Compound	System	Functional	Remark	Result
thermal ALD of CoSi2 on Co/Si-terminated CoSi2(110) from Co(EtCp)2, then SiH4, then H2	doses: 10 Pa for 2 s then 100 Pa for 10 s then 100 Pa for 10 s, with 5 s purges	a mean-field microkinetic model on optB88-vdW//rev-vdW-DF2 (worse than guessing on published processes)	this model missed its lab check; growth from the precursor alone may be false; the model has no sink for the precursor's carbon, so any that stays limits growth; no growth of CoSi2; that may be false, as this functional puts deposition too far uphill	net Co atom uptake per ALD cycle at 100 °C 0.00 atoms/nm²; net Si atom uptake per ALD cycle at 100 °C 0.00 atoms/nm²
(0001)-oriented Co coated with Co by thermal ALD (CoCp(CO)2, then O$_2$, then CH$_3$OH)	doses: 10 Pa for 2 s then 100 Pa for 10 s then 100 Pa for 10 s, with 5 s purges	a mean-field microkinetic model on RPBE//rev-vdW-DF2 (worse than guessing on published processes)	this model missed its lab check; the model has no sink for the precursor's carbon, so any that stays limits growth; saturation is unsure, as dense layers rebuild the surface; self-limited growth	net Co atom uptake per ALD cycle at 400 °C 2.7 atoms/nm²